Simulation summary

Formula  Symmetry  System  Theory  Remark  A_iso(³³S) [MHz]  Uniaxial hyperfine constant (A∥ − a)/2 of sulfur-33 [MHz]
monoclinic ZrO2  P21/c  S on O's site, charge +1, spin 1/2, on the O site with 3 Zr at a mean 2.09 Å, about C1 symmetry, nucleus: S with 2 O at 2.34 to 2.60 Å and 4 Zr at 2.45 to 2.94 Å, part of the defect and with the most spin  PBEsol on HSE06 geometries  this charge is never the stable one; the isotropic part lacks core polarization  26.5  52.3
monoclinic hafnium oxide  #14  S_O–Sc_Hf, charge 0, spin 1/2, on the O site with 3 Hf at a mean 2.08 Å, about C1 symmetry, nucleus: S with 2 O at 2.35 to 2.62 Å, 1 Sc at 2.41 Å and 3 Hf at 2.44 to 2.85 Å, part of the defect and with the most spin  HSE06  this charge is never the stable one; the isotropic part lacks core polarization  34.6  58.0
β-gallium oxide  -  N_O–S_O, charge 0, spin 1/2, on the O site with 3 Ga at a mean 1.91 Å and the O site with 3 Ga at a mean 1.87 Å, about C1 symmetry, nucleus: S with 3 Ga at 2.19 to 2.28 Å, part of the defect, 3.21 Å from the atom with the most spin  DD-PBE0 on HSE06 geometries  this charge is never the stable one; the isotropic part lacks core polarization  0.11  2.98
w-aluminum nitride  -  C_N–S_N, charge +1, spin 1/2, about Cs symmetry, nucleus: S with 4 Al at 2.21 to 2.30 Å, part of the defect, 2.96 Å from the atom with the most spin  PBEsol on HSE06 geometries  the isotropic part lacks core polarization  26.4  9.05
c-boron nitride  -  S_N–H_i, charge +1, spin 1/2, about Cs symmetry, nucleus: S with 4 B at 1.72 to 1.80 Å, part of the defect, 1.72 Å from the atom with the most spin  HSE06  this charge is never the stable one; the isotropic part lacks core polarization  -14.9  -1.24